{"formula": "luzonite-type Ga₀.₇₅Al₀.₂₅As (100) surface", "xc": "the study of adsorption in HSE06 (starting from r²SCAN's structures)", "adsorption energy of CO by HSE06 [eV]": -0.06}